DFT results

FeCo$_7$ (Fm$\bar{3}$m, No. 225), neutral Fe on the Co site (Fe$_\text{Co}$) (next to 12 Co), 32-atom supercell
functional: DFT-r2SCAN
density of states within about 0.4 eV of the Fermi energy: 0.677 states/eV per atom
spin polarization near the Fermi level: -64.07 %
total spin magnetic moment of the cell: 62.49 Bohr magnetons
max. atomic spin moment m$_s$: 2.927 Bohr magnetons

BaPd$_2$Au$_4$ (I4/mmm, No. 139), neutral missing Au atom (v$_\text{Au}$), 28-atom supercell
functional: DFT-r2SCAN
average outward relaxation of the first-neighbor shell around the defect: -0.021 angstrom
largest host-atom relaxation distance: 0.500 angstrom

Ni$_7$Li$_4$Cu (Pm, No. 6)
functional: DFT-HSE06
computed E$_{gap}$: 0.00 eV

Ni$_2$CuAl$_4$ (C2/m, No. 12), Pd-on-Ni substitution (Pd$_\text{Ni}$) (site 2 of 2), x_Pd = 25%
functional: DFT-r2SCAN
density of states within about 0.4 eV of the Fermi energy: 0.292 states/eV per atom

Sr$_3$Cu$_4$Al$_2$ (110) surface (C2/m, No. 12), t$_{film}$ = 16.0 Å
functional: HISS
density of states within about 0.2 eV of the Fermi energy: 0.496 states/eV per atom

FeIr$_2$Pt (I$\bar{4}$m2, No. 119)
functional: HISS
computed E$_{gap}$: 0.00 eV

UAsS (P4/nmm, No. 129), neutral interstitial H (H$_\text{i}$), 24-atom supercell
functional: DFT-r2SCAN
density of states within about 0.4 eV of the Fermi energy: 0.788 states/eV per atom
spin polarization near the Fermi level: 82.44 %
total spin magnetic moment of the cell: 20.7 Bohr magnetons
max. atomic spin moment m$_s$: 2.525 Bohr magnetons

BaPdZnSb$_2$ (P4/nmm, No. 129)
functional: PET-MAD-S 1.6 (machine-learned potential)
V/N: 25.3 Å3/atom

Fe$_3$Si (triiron silicide) (P6$_3$/mmc, No. 194), (0001) facet, t$_{film}$ = 4.1 Å
functional: DFT-HSE06
total magnetic moment per atom: 2.13 μB/atom

PbCd2STe2 (P3m1), Hg substituting for Cd (next to 4 Te), 1 in 8
functional: DFT-PBEsol
substitutional energy: 0.50 eV

L21 NbRu$_2$Al, Li-on-Nb substitution (Li$_\text{Nb}$), x_Li = 25%
functional: WC
density of states within about 0.4 eV of the Fermi energy: 0.636 states/eV per atom

vysotskite (palladium monosulfide), Mo-on-Pd substitution (Mo$_\text{Pd}$) (site 3 of 3), 1 of 16 replaced
functional: r2SCAN0
computed maximum gap around the Fermi energy: 1.121 eV
computed HOMO-LUMO gap: 1.121 eV
total spin magnetic moment of the cell: 4 Bohr magnetons
max. atomic spin moment m$_s$: 2.752 Bohr magnetons
observed: PdS (P42/m): band gap = 1.6 eV (approximate, n-type)

BaVO3Cl (Pnma), S substituting for O (2-fold site), 1 in 24
functional: r2SCAN+D3(BJ)-ATM
computed maximum gap around the Fermi energy: 1.938 eV
computed HOMO-LUMO gap: 1.938 eV

CuIrS$_2$, (11$\bar{2}$0)-oriented film, ≈14-Å-thick layer, indices in the ordered crystal's lattice basis
functional: DFT-PBEsol
lattice parameter a: 6.185 angstrom
cell length b: 6.859 angstrom
average distance from each atom to its closest neighbor: 2.178 angstrom
thickness between the outermost atoms: 12.31 angstrom

Ga$_4$NP$_3$ (11$\bar{2}$0) surface (P3m1, No. 156), t$_{film}$ = 9.2 Å
functional: PET-OMat-S (machine-learned potential)
surface energy σ: 0.37 J/m2

ordered Hg$_{0.5}$Zn$_{0.5}$Te (C222, No. 21), neutral interstitial Te (Te$_\text{i}$), relative to the pure elements, supercell of 24 atoms
functional: DFT (LDA)
remark: doubtful: it includes the strain energy of another functional's geometry
energy of formation: 1.86 eV

NbN (P-62m), neutral Nb vacancy (3-fold site), 36-atom cell, N-rich
functional: r2SCAN+SOC
energy of formation: 2.23 eV

ordered LiBa$_{0.5}$Ca$_{0.5}$P (P$\bar{3}$m1, No. 164), Rb-on-Ba substitution (Rb$_\text{Ba}$), 1 of 4 replaced
functional: vdW-DF3-opt1
substitutional energy: 2.08 eV

Sc2Se2Te (Immm), (100) surface, 7.8 Å film
functional: HSEsol
remark: doubtful: it includes the strain energy of another functional's geometry
surface energy σ: 0.87 J/m2

Co3CuAl4 (P2/m), Pt substituting for Cu, 1 in 4
functional: WC
density of states within about 0.4 eV of the Fermi energy: 0.574 states/eV per atom

hcp cobalt metal (P6$_3$/mmc, No. 194), substitutional Ge (Ge$_\text{Co}$), x_Ge = 4.17%
functional: DFT-PBEsol
density of states within about 0.4 eV of the Fermi energy: 1.015 states/eV per atom
spin polarization near the Fermi level: -41.76 %
total spin magnetic moment of the cell: 34.66 Bohr magnetons
max. atomic spin moment m$_s$: 1.619 Bohr magnetons

Zr$_2$Sn (I4/mmm, No. 139)
functional: WC
remark: doubtful: it includes the strain energy of another functional's geometry
ΔH$_f$: -0.46 eV/atom

SrMgIn$_2$Al (I$\bar{4}$m2, No. 119), neutral missing Al atom (v$_\text{Al}$), relative to the pure elements, supercell of 25 atoms
functional: PET-OMat-S (machine-learned potential)
energy of formation: 0.96 eV

SrMg$_3$SnN$_4$ (010) surface (Cm, No. 8), t$_{film}$ = 6.9 Å
functional: r2SCAN+rVV10
electron affinity χ: 3.64 eV